Computed values

| Compound | System | Functional | Remark | ¹⁷O isotropic hfcc [MHz] | Principal value of A(¹⁷O) with the smallest magnitude [MHz] | Principal value of A(¹⁷O) with the second-largest magnitude [MHz] | Largest-magnitude principal component of the oxygen-17 hyperfine interaction [MHz] |
|---|---|---|---|---|---|---|---|
| In-Zn-O in the amorphous phase (In:Zn at. ratio 1:2) | O atom (neighbours Zn at 1.92 Å (which has 4 O), Zn at 1.99 Å (4 O), Zn at 2.11 Å (4 O), In at 2.12 Å (4 O); 2.94 Å from the defect) at an O vacancy (charge +1; the missing O was bonded to 1 In and 3 Zn; nearest metals In at 2.2 Å, Zn at 2.4 Å, Zn at 2.5 Å, Zn at 2.6 Å and Zn at 3.3 Å) | LAK on r²SCAN geometries | not checked against measurements; a learned potential made the glass; the structure isn't a minimum in HSE06; it may ionize in a larger cell; this form is never the stable one in HSE06 | -64.3 | -50.2 | -50.2 | -92.3 |
| In-Ga-O in the amorphous phase (In:Ga at. ratio 1:5) | O atom (neighbours Ga at 1.81 Å (which has 5 O), Ga at 1.89 Å (3 O), Ga at 2.09 Å (5 O); 3.28 Å from the defect) at an O vacancy holding one H (charge 0; as H on metal; the missing O was bonded to 3 Ga; nearest metals Ga at 1.9 Å, Ga at 1.9 Å, Ga at 2.0 Å, Ga at 3.1 Å and Ga at 3.6 Å) | HSE06 on r²SCAN geometries | not checked against measurements; a learned potential made the glass; this form is never the stable one in HSE06 | -29.6 | -19.3 | -19.8 | -49.6 |
| melt-quenched amorphous InGaZnO$_{4}$ (quench rate 3 K/ps) | O atom (neighbours Ga at 1.82 Å (which has 3 O), In at 2.13 Å (5 O), In at 2.19 Å (6 O); 2.79 Å from the defect) at an O vacancy (charge +1; the missing O was bonded to 1 In and 2 Ga; nearest metals Ga at 1.8 Å, Ga at 2.0 Å, In at 2.5 Å, In at 3.2 Å and Ga at 3.7 Å) | r2SCAN | not checked against measurements; a learned potential made the glass; this form is never the stable one in HSE06 | -24.9 | -8.0 | -8.5 | -58.1 |
| non-crystalline In–Ga–Zn oxide with [In]:[Ga]:[Zn] = 5:1:3 | O atom (neighbours In at 2.12 Å (which has 5 O), In at 2.13 Å (5 O), In at 2.28 Å (5 O), In at 2.45 Å (5 O); 2.85 Å from the defect) at an O vacancy (charge +1; the missing O was bonded to 2 In, 1 Ga and 1 Zn; nearest metals In at 2.1 Å, Zn at 2.3 Å, In at 2.6 Å, In at 3.2 Å and Ga at 3.2 Å) | HSE06 on r²SCAN geometries | not checked against measurements; a learned potential made the glass; it may ionize in a larger cell; this form is never the stable one in HSE06 | -65.2 | -58.7 | -59.0 | -77.9 |
| amorphous In-Zn oxide (In:Zn = 1:5) | O atom (neighbours Zn at 1.91 Å (which has 4 O), Zn at 1.91 Å (4 O), In at 2.07 Å (6 O); H at 2.29 Å; 2.29 Å from the defect) at interstitial H (charge 0; as H on metal; nearest metals Zn at 1.8 Å, In at 2.0 Å, Zn at 2.8 Å, Zn at 2.9 Å and Zn at 3.0 Å) | r2SCAN | a learned potential made the glass; the structure isn't a minimum in HSE06; this form is never the stable one in HSE06 | -35.8 | -13.3 | -13.6 | -80.4 |
| non-crystalline In–Ga–Zn oxide with [In]:[Ga]:[Zn] = 1:3:6 | O atom (neighbours Zn at 1.96 Å (which has 4 O), Zn at 1.97 Å (4 O), Zn at 1.98 Å (4 O), Zn at 2.10 Å (4 O); 2.47 Å from the defect) at interstitial H (charge 0; as H on metal; nearest metals Zn at 1.7 Å, In at 2.3 Å, Zn at 2.5 Å, Ga at 2.6 Å and Ga at 3.2 Å) | LAK on r²SCAN geometries | a learned potential made the glass; the structure isn't a minimum in HSE06; this form is never the stable one in HSE06 | -34.9 | -21.8 | -21.9 | -61.0 |
| In-Ga-O in the amorphous phase (In:Ga at. ratio 1:1) | O atom (neighbours Ga at 1.92 Å (which has 5 O), In at 2.12 Å (5 O), In at 2.21 Å (6 O), In at 2.44 Å (4 O); 2.79 Å from the defect) at an O vacancy (charge +1; the missing O was bonded to 2 In and 1 Ga; nearest metals In at 2.1 Å, In at 2.3 Å, Ga at 3.3 Å, In at 3.4 Å and In at 3.6 Å) | HSE06 on r²SCAN geometries | not checked against measurements; a learned potential made the glass; it may ionize in a larger cell; this form is never the stable one in HSE06 | -155 | -145 | -147 | -172 |
| Ga-Zn-O in the amorphous phase (Ga:Zn at. ratio 2:1) | O atom (neighbours Ga at 1.96 Å (which has 4 O), Ga at 2.00 Å (3 O), Ga at 2.11 Å (4 O), Ga at 2.14 Å (5 O); 3.16 Å from the defect) at an O vacancy holding one H (charge 0; as H on metal; the missing O was bonded to 2 Ga and 2 Zn; nearest metals Zn at 1.7 Å, Ga at 2.1 Å, Zn at 2.4 Å, Ga at 2.5 Å and Ga at 3.5 Å) | r2SCAN | not checked against measurements; a learned potential made the glass; this form is never the stable one in HSE06 | -152 | -135 | -136 | -185 |